Simulation summary

We ran r²SCAN on the C11b MoSi2(110) / Si-terminated fluorite NiSi2(111) junction (layers bottom-up, 3:4 surface cells, max. strain 1.5%, close-packed directions parallel) (remark: an idealized interface; a lower structure may exist) and found that its net Bader charge per area of the lower MoSi2 is 1.6 e/nm² and its net Bader charge per area of the upper NiSi2 is -1.6 e/nm².